formula; space group; case; functional; remark; result; lab value
trigonal K₃V₃O₈; #164; -; r²SCAN+U; -; net spin moment 0.00 μB/atom; -
tetragonal SrCa₂PN; #123; holes; r²SCAN + spin-orbit coupling; The undoped crystal's own electrons and holes change the coefficient by 10 μV/K or more up to 10¹⁸ per cm³ at 900 K, and the second set's often at heavier doping and lower temperature too. Those values hang on the gap, and on giving electrons and holes the same relaxation time. r2SCAN usually makes a gap too narrow. HSE06 gives these bands a gap of 1.17 eV; "Seebeck coefficient at 900 K and a carrier concentration of 1e+18 cm⁻³ 359 μV/K; Seebeck coefficient at 900 K and a carrier concentration of 1e+19 cm⁻³ 375 μV/K; Seebeck coefficient at 900 K and a carrier concentration of 1e+20 cm⁻³ 210 μV/K; Seebeck coefficient at 900 K and a carrier concentration of 1e+21 cm⁻³ 101 μV/K"; -
AgNi(SO4)2; P-1; -; r²SCAN+U; -; "average vibrational frequency of the silver atoms 107 cm^-1; average vibrational frequency of the nickel atoms 207 cm^-1; average vibrational frequency of the sulfur atoms 658 cm^-1; average vibrational frequency of the oxygen atoms 509 cm^-1"; -
KF; Fm-3m; -; DFT-r2SCAN; -; static dielectric constant 5.4; static permittivity 5.3 (single crystal, 293 K, at 1 kHz)
monoclinic magnesium tetraphosphide; #14; at a temperature of 600 K; DFT-r2SCAN; -; "κ_L along a 3.1 W/(m·K); b-axis lattice thermal conductivity 3.7 W/(m·K); κ_L along c 4.2 W/(m·K)"; -
orthorhombic SrLaAgSe₃; #62; at a temperature of 300 K; r²SCAN+rVV10; -; "median phonon mean free path for heat conduction 18 nm; thermal-conductivity-weighted median phonon group velocity 1.7 km/s; median heat-carrier lifetime 9.9 ps"; -
hexagonal boron nitride; #187; holes; HSE06 + spin-orbit coupling; -; "Seebeck coefficient at 900 K and a carrier concentration of 1e+18 cm⁻³ 812 μV/K; Seebeck coefficient at 900 K and a carrier concentration of 1e+19 cm⁻³ 614 μV/K; Seebeck coefficient at 900 K and a carrier concentration of 1e+20 cm⁻³ 415 μV/K; Seebeck coefficient at 900 K and a carrier concentration of 1e+21 cm⁻³ 217 μV/K"; -
monoclinic silver bismuth tungstate; #12; -; DFT-r2SCAN; -; formation energy -1.89 eV atom⁻¹; -